Ba2C2Ir (Pnma) / DFT-PBE / calculated VBM–CBM gap: 0.00 eV
SrTaSbO6 (P-6c2) / DFT-HSE06 / calculated VBM–CBM gap: 4.64 eV
Pb2Rb2S3 (I2_13) / DFT-PBE / calculated VBM–CBM gap: 1.58 eV
sodium iron carbonophosphate (P2_1/m) / r2SCAN+U / calculated VBM–CBM gap: 3.48 eV